First-principles data

Crystal, Symmetry, Functional, Theoretical DD-RSH-CAM E_g(min. direct) − E_g(fundamental) [eV]
orthorhombic BaLu2O4, Cmcm, DD-RSH-CAM with spin-orbit coupling, 0.00
rhombohedral Ge2SeS, R3m, DD-RSH-CAM with spin-orbit coupling, 0.49
trigonal Na2TeI6, P-31m, DD-RSH-CAM with spin-orbit coupling, 0.00
trigonal PbB2O3F2, P31m, DD-RSH-CAM with spin-orbit coupling, 0.23
monoclinic Ca3(CN2)Te2, C2/m, DD-RSH-CAM with spin-orbit coupling, 0.05
orthorhombic Ba2ScAlTe5, Cmc21, DD-RSH-CAM with spin-orbit coupling, 0.14